Computed values

* monoclinic HfO2 in P21/c, As on O's site, on the O site with 3 Hf neighbours at a mean 2.08 Å, net spin 1 μB at charge +2 and 0 μB at charge +1, in a metastable form at charge +1: HISS (remark: it has rearranged away from the named sites; one charge is never the lowest (negative U); the host also self-traps holes; such values missed their lab check) vertical photoluminescence energy for hole capture at charge +1 2.30 eV, vertical optical ionization energy, hole to the valence band, initial charge state +2 4.28 eV